Formula; Space group; Case; Theory; Remark; Relative energy vs. the Cm ordering with 33% heteroatomic pairs [meV/atom]
SiSbTe3; Cm, No. 8; -; HSE06; doubtful: it includes the strain energy of another functional's geometry; -0.078
Mg3HgZn2S6; P1, No. 1; Cm order with 40% unlike pairs; r2SCAN; doubtful: it includes the strain energy of another functional's geometry; 0.745
In3NAsSb; Cm; Cm order with 67% unlike pairs; HSE06; doubtful: it includes the strain energy of another functional's geometry; -72.18
Sr3Au2Sn3Pb; P1, No. 1; Cm order with 67% unlike pairs; optB88-vdW; doubtful: it includes the strain energy of another functional's geometry; -6.694